Within WC, La₂CuO₄ (lanthanum copper oxide) [Cmce, orthorhombic] (remark: doubtful: it includes the strain energy of another functional's geometry) is found to have a formation enthalpy of -2.70 eV per atom.
Within vdW-DF2, the Ru-Al compound RuAl₂ [Pnma, orthorhombic] is found to have a density of states within about 0.4 eV of the Fermi energy of 0.432 states/eV per atom, a modulus of rigidity (Hill average) of 66.26 GPa, a Young's modulus (Voigt–Reuss–Hill average) of 171.8 GPa, a relative total energy (Fddd phase taken as zero) of 89.52 meV/atom, a Poisson's ratio (Hill) of 0.297 and an isotropic aggregate VP of 6.286 km/s.